Computed values

IrNiIn4 (P4/mmm)
functional: HISS
remark: without LO-TO splitting
top zone-centre optical mode: 182 cm^-1